Simulation summary

When the (110) surface of MoC (F-43m) (14.8 Å film) is calculated with DFT (PBE), the work function φ is 4.90 eV. As measured, MoC (phase not stated) has a work function of 3.8 eV.

When a (10-10) slab of SbTe (P-3m1) (12.4 Å slab) is calculated with PW91, the work function φ is 4.01 eV.

When the (110) surface of Pt2CdZn (P4/mmm) (8.2 Å film) is calculated with r2SCAN meta-GGA, the work function φ is 4.56 eV.

When the (10-10) surface of ZrN (P63/mmc) (8.2 Å film) is calculated with DFT (PBE), the work function φ is 3.22 eV. Experiment gives ZrN (Fm-3m) a work function of 3.9 eV.

We ran DFT (PBE) on a neutral Te-on-Bi antisite (site 1 of 3) in a sheet of Bi3SbTe6 (20-atom host supercell) (remark: doubtful) and found that its work function φ is 4.59 eV.

We ran DFT (PBEsol) on a (110) slab of B2 PdMn (Pm-3m) (17.4 Å slab) (remark: not the ground state) and found that its work function φ is 4.62 eV.

We ran r2SCAN meta-GGA on a (0001) slab of hexagonal chromium disilicide (6.3 Å slab) (remark: doubtful) and found that its work function φ is 4.20 eV. Measurements on CrSi2 (P6222) find a work function of 3.9 eV (approximate mid-value of reported values).

We ran WC on a (10-11) slab of trigonal tellurium (12.8 Å slab) and found that its work function φ is 4.67 eV. When Te (P3121) is measured, the work function is 4.7 eV (contact potential).

We ran DFT (PBEsol) on a slab cut parallel to the (100) plane of TiSi2 (titanium disilicide) (ca. 7 Å thick) and found that its work function φ is 3.99 eV.

We ran vdW-DF2 on a slab cut parallel to the (100) plane of MnAlGe (manganese aluminum germanide) (t ≈ 10 Å, outermost Mn atoms replaced with Cr) and found that its work function φ is 4.43 eV.

We ran DFT (PBEsol) on a (11-20) slab of Cd4CsAs3 (R-3m) (6.7 Å slab) and found that its work function φ is 4.11 eV.

We ran DFT (PBEsol) on a (0001) slab of TaGeSi (P3212) (6.6 Å slab) and found that its work function φ is 4.30 eV.

When the (11-20) surface of Sn2Si3C2Ge3 (R3m) (5.6 Å film) is calculated with vdW-DF-C09, the work function φ is 4.66 eV.

We ran DFT (PBEsol) on a (001) slab of ReW2 (Fmmm) (19.9 Å slab) and found that its work function φ is 5.04 eV.

We ran DFT (PBEsol) on the (11-20) surface of CuZnSTe (R3m) (5.7 Å film) and found that its work function φ is 5.27 eV.

When a (001) slab of RhSi (rhodium silicide) (P21/c) (10.2 Å slab) is calculated with DFT (PBE), the work function φ is 4.60 eV.

When a slab cut parallel to the (110) plane of Ga2RuLi (ca. 11 Å thick) is calculated with DFT (PBE), the work function φ is 4.21 eV.

We ran DFT (PBEsol) on a (11-20) slab of InGa2Sb2Bi (P3m1) (6.7 Å slab) and found that its work function φ is 4.48 eV.

We ran DFT (PBE) on a (10-10) slab of VSc2N3 (P-3m1) (13.3 Å slab) and found that its work function φ is 2.96 eV.

When a (100) slab of Co2MnWP2 (Pmn21) (5.3 Å slab) is calculated with DFT (PBEsol), the work function φ is 4.82 eV.

When a free-standing 2D crystal of WSTe (P63mc) (3 layers thick) is calculated with optB88-vdW (remark: doubtful), the work function φ is 3.17 eV.

We ran DFT (PBEsol) on a (11-20) slab of Ni3Cr (P-6m2) (7.4 Å slab) (remark: doubtful) and found that its work function φ is 4.40 eV.

We ran DFT (PBEsol) on the (010) surface of WP2 (Cmc21) (22.4 Å film) and found that its work function φ is 4.94 eV.

When a slab cut parallel to the (10-10) plane of PdTe2 (palladium ditelluride) (t ≈ 11 Å, outermost Te atoms replaced with I) is calculated with DFT (PBEsol), the work function φ is 5.20 eV.